First-principles data

With GGA-PBEsol, we obtain for Li8Pb5 in I4/mmm, No. 139 a net spin moment of 0.00 μB per atom.
With HSE, we obtain for NaCuHfSe3 in Cmcm, No. 63 a net spin moment of 0.00 μB per atom.
Calculations on Cs2ZrSCl4 in P4mm, No. 99 with r²SCAN yield a net spin moment of 0.00 μB per atom.
Calculations on GaSnAsS in R3m, No. 160 with GGA-PBE yield a net spin moment of 0.00 μB per atom.
Calculations on LaRhBe4Si2 in P4/mmm with r²SCAN+rVV10 yield a net spin moment of 0.00 μB per atom.
With r²SCAN+rVV10, we obtain for CsGa2H7 in R-3, No. 148 a net spin moment of 0.00 μB per atom.
Calculations on Li3NiF4 in I4/mmm with r²SCAN+U yield a net spin moment of 0.00 μB per atom.
With r²SCAN+rVV10, we obtain for BaCdSe2 in P3m1, No. 156 a net spin moment of 0.00 μB per atom.